Computed values

Formula & Space group & System & Theory & Remark & Electron band mass [m0] \\
\hline
InAl$_2$P$_3$ & P3m1 & at 8 GPa & TASK & - & 0.33 \\
ordered WS$_{0.5}$Se$_{1.5}$ & - & free-standing 2D crystal & DFT (PBEsol) & - & 0.32 \\
Bi$_2$FeAlO$_6$ & R3 & - & BLYP & doubtful & 5.54 \\
BaFCl & P4/nmm & - & PBEsol+D3 & - & 0.58 \\
Mg$_4$SnSeTe$_4$ & R3m & - & DFT (r2SCAN) & - & 0.24 \\
Sr$_3$SbCl$_3$ & Pm-3m & - & DFT (PBEsol) & - & 0.41 \\
ordered Ga$_{1.5}$Al$_{0.5}$O$_3$ & Cm & +1% biaxial strain in the (100) plane & PBE+SOC & - & 0.25 \\
NaLiClBr & R3m & -2.25% uniaxial strain along [0001] & LDA (VWN) & - & 0.37 \\
TiSiO$_4$ (titanium orthosilicate) & P2 & +3% biaxial strain in the (010) plane & DFT (PBE) & doubtful & 6.22 \\
YTaO$_4$ (yttrium tantalate) & P-4m2 & - & DFT (PBEsol) & doubtful & 0.65 \\
ordered MgSe$_{0.4}$Te$_{0.6}$ & Cm & - & DFT (PBEsol) & - & 0.17 \\
Ga2PAs & P3m1 & - & PBEsol+D3 & - & 0.15 \\
In3Ga2P4As & Imm2 & - & DFT (PBEsol) & - & 0.05 \\
YLuSi$_2$O$_7$ & C2/m & -1.5% biaxial strain in the (100) plane & DFT (r2SCAN) & - & 0.50 \\
Rb2CsScF6 & I4/m & -1.2% biaxial strain in the (110) plane & DFT (PBEsol) & - & 0.51 \\
Ga2TeSe & P-6m2 & - & GLLB-SC & - & 0.09 \\